Computed values

[rev-vdW-DF2//r2SCAN+rVV10] OH-covered a-SiO₂ with 4.1 OH nm⁻², reaction O-H* + O-Sb(NMe2)2* → (O)2Sb(NMe2)* + HNMe2 (later ligand exchange; following O-H* + Sb(NMe2)3 → O-Sb(NMe2)2* + HNMe2; the grafted Sb is bonded to one O of the surface), 1.45 nm² cell (remark: r2SCAN+rVV10 missed its lab check on barriers; may be largely strain; one patch of a glass that a learned potential made): forward activation energy = 0.18 eV, barrier for the back reaction of the adsorbed products = 0.21 eV, overall kinetic barrier for reaction and desorption (largest cumulative climb between any state and a later one) = 0.73 eV